amorphous HfO2 with 6.7 OH per 100 Å² of surface, reaction O-H* + BCl3 → O-BCl2* + HCl, 1.19 nm² slab cell, gas phase at 10 Pa by transition-state theory on optB88-vdW//r2SCAN+rVV10 (remark: r2SCAN+rVV10 missed its lab check on sticking probabilities; includes a surface proton's move; one patch of a glass that a learned potential made; the products lie above the transition state; the saddle covers only an earlier part of the step; with estimated vibrations) => Arrhenius activation energy at 250 °C, relative to the adsorbed state 0.33 eV, log10 of the rate constant from the adsorbed state in s⁻¹ at 250 °C 10.0
electron-induced dipolar dissociation (DD) of an isolated B(CO) molecule into [CO]⁺ and B⁻ by CCSD(T)//ωB97X-D3(BJ) (remark: not checked against measurements) => 0 K thermochemical limit for the reaction 14.49 eV